DFT results

## removal of one neutral chlorine atom from gaseous Al(SiH$_{3}$)Cl⁻ to leave Al(SiH$_{3}$)⁻
ωB97M-V//ωB97X-D3(BJ) results
remark: not checked against measurements
dissociation energy (T = 0 K): 5.09 eV

## single copper adatom on copper (111) with a quarter-monolayer oxygen coverage
r²SCAN+rVV10 results
remark: the added element's arrangement is assumed
nearest-neighbor O distance at the lowest-energy site: 1.85 Å
vertical distance above the outermost atom of the clean surface, at the minimum-energy site: 0.65 Å
Bader charge at the most stable site: 0.69 e
unsigned Hirshfeld spin moment of the adatom in its ground-state adsorption site: 0.00 μB

## reduced-density amorphous InGaZnO$_{4}$ (ρ = 4.75 g cm⁻³), O atom (bonded to 1 In and 2 Zn; 2.94 Å from the defect) at interstitial H (charge -1; as H on metal; nearest metals Zn at 1.7 Å, In at 1.9 Å, In at 3.4 Å, Zn at 3.5 Å and Ga at 3.5 Å)
LAK on r²SCAN geometries results
remark: such values missed their lab check; a learned potential made the glass; usually not the lowest form at this charge; includes a lasting rearrangement of the glass
NQCC C_Q for ¹⁷O: 4.54 MHz

## amorphous SiO2 with 2.1 OSiMe3 and 2.1 OH per nm², recoil ejection of CH3 from the surface, one run with CH$_{3}$ recoiling as a unit at an initial 4.962 eV along the outward normal, bound to the surface by 1 C–Si bond, its C starting 0.92 Å below the uppermost atom, 1.45 nm² supercell at 0 K
r²SCAN molecular dynamics results
remark: a learned potential made the glass
largest slab-atom displacement at the moment the ejected CH$_{3}$ comes clear: 0.68 Å

## pristine (001) facet of C54-type TiSi$_{2}$, surface Ti atom (bonded to H and 7 Si, and to C of the adsorbate; 0.1 Å below the adsorbate-free surface's top heavy atom) beside reacted Ta(NtBu)(NEt2)3 (split into C12H29N3Ta (on Si and Ti) and C4H10N (on Si and Ti)), coverage = 0.64/nm2
r²SCAN+rVV10 results
remark: the thin slab distorts; the surface is metastable, as it has a lower form; other products may be lower
length of the Ti–H bond: 2.14 Å
shortest Ti-Si bond distance: 2.47 Å
longest Ti-Si bond distance: 2.84 Å
substrate–adsorbate bond distance d(Ti–C): 2.75 Å

## w-AlN:(Ca,O) with Ca substituting 8.33% of cations and O substituting 8.33% of anions, no applied stress, one SQS realization with cell contents Al$_{44}$Ca$_{4}$N$_{44}$O$_{4}$
r2SCAN meta-GGA results
remark: the same calculation in r2SCAN+rVV10 missed its lab check
optical dielectric constant normal to the c-axis: 4.19
ε$_{zz}$^∞ (z ∥ c): 4.36

## perovskite LaScO3, (110) film at -2% biaxial strain, space group Pnma
DFT (PBEsol) results
remark: not checked against measurements
energy cost of straining the stress-free cell: 25.3 meV per formula unit
mean biaxial stress (negative if compressive): -4.3 GPa

## a free-standing (111) film of 8 cation layers cut from polar orthorhombic (Pca21) HfO2, polar axis c, bare
r²SCAN+rVV10 results
remark: not checked against measurements
vertical distance from cation layer 7 to cation layer 8, counted from the surface with positive bound charge: 2.943 Å